First-principles data

Q: What does a mean-field microkinetic model on r2SCAN+rVV10//rev-vdW-DF2 (worse than guessing on published processes) give for Ir growth on Ir(111) by thermal ALD, half-cycle A: IrCl(CO)₃, half-cycle B: H₂ (doses: 10 Pa for 2 s then 100 Pa for 10 s, with 5 s purges) (remark: this model missed its lab check; the model has no sink for the precursor's carbon, so any that stays limits growth; no sign that the precursor is stable)?
A: The T_max of the ALD window (temperature scan from 50 to 400 °C) is 300 °C.